Computed values

InVO₄ in I4₁/a, No. 88, on the lattice of ScVO4 / HISS / min. optical phonon freq. at Γ (imag. as negative) 144.7 cm-1
YLu₂F₃Br₆ in C2/m, No. 12 / rVV10 / electron effective mass m* 0.66 m0
SrRhP in P6̄m2, No. 187 / r2SCAN / min. optical phonon freq. at Γ (imag. as negative) 106.9 cm-1
Ta₂CO in P4/mmm, No. 123 / rev-vdW-DF2 / E_form -0.93 eV per atom